| formula | space group | case | functional | remark | share of the ballistic conductance (on the undercoordinated atoms) [%] |
|---|---|---|---|---|---|
| Pd$_2$Si | #189 | freestanding [2$\bar{1}$$\bar{1}$0]-oriented nanowire, 0.87 nm in diameter,, periodic Pd$_{18}$Si$_9$ cell of 27 atoms, current parallel to the wire at 300 K, weighted by atomic-sphere projections | DFT-r2SCAN | partly reconstructed from the ideal cut; very sensitive to the Fermi level | 79.0 |